DFT results

r2SCAN meta-GGA predicts that MgIr2C6 in Cmmm has a heat of formation of 1.94 eV per atom.

GGA-PBEsol predicts that tetragonal AlCu3Ni in I4mm (at 2.5 gigapascals) has a D(E) averaged from about 0.2 eV below to about 0.2 eV above EF of 0.436 states/eV per atom.

PET-OMat-S+D3(BJ) (machine-learned potential) gives triclinic C12H12N2Te2 in P-1 a lowest q = 0 optical phonon frequency ν_opt (minus sign if imaginary) of 51.30 1/cm.

GGA-PBEsol predicts that ZrPd8 in I4/mmm has a bulk modulus B of 198 GPa.

AM05 gives orthorhombic AsBHf2 in Cmcm a D(E) averaged from about 0.2 eV below to about 0.2 eV above EF of 0.355 states/eV per atom.

TPSS predicts that zinc-blende BeS in F-43m (-1% biaxial strain in the (001) plane) has a me* of 0.36 m₀.

r2SCAN-L gives Magnéli phase O17V9 (remark: doubtful: the cells may differ in a second way, such as a distortion that only some of them made, so their differences needn't come from the stated change) a D(E) averaged from about 0.4 eV below to about 0.4 eV above EF of 0.461 states/eV per atom and a largest atomic spin magnetic moment of 1.412 μB.

HSE06 hybrid DFT predicts that tetragonal CaO3Ti in I4/mcm (uniaxial strain ε = -0.75% along [001]) has a calculated smallest valence-to-conduction band gap at the same k-point of 3.833 eV, a harmonic mean of the directional hole effective masses of 1.719 m₀, a strain energy of 0.716 meV/atom and a uniaxial tensile stress (negative in compression) of -2.503 GPa. Experimentally, unstrained CaO3Ti (orthorhombic perovskite, Pnma) has a smallest direct gap of 3.5 eV (Gamma-Gamma, approximate).

HSE06 hybrid DFT predicts that hexagonal C4Ga4Si in P63mc (under biaxial strain of +0.75% in the (0001) plane) has a volume per atom of 12.0 Å3/atom.

PET-MAD-S 1.6+D3(BJ) (machine-learned potential) predicts that trigonal ordered Mg0.25Zn0.75S0.75Te0.25 in P3m1 (+4.5% shear deformation between [0001] and [1-100]) has a strain energy of 2.878 meV/atom and a stress in shear of 0.893 GPa.

HSE06 hybrid DFT gives monoclinic ordered Hf0.5Zr0.5Ta2MoC3 in Pm (under biaxial strain of -0.75% in the (010) plane) a D(E) averaged from about 0.4 eV below to about 0.4 eV above EF of 0.167 states/eV per atom, a strain energy of 2.741 meV/atom and a mean in-plane stress (negative in compression) of -4.681 GPa.

DFT-LDA predicts that tetragonal Au4Ga in I-42m (remark: doubtful: it includes the strain energy of another functional's geometry) has a heat of formation of 0.10 eV per atom.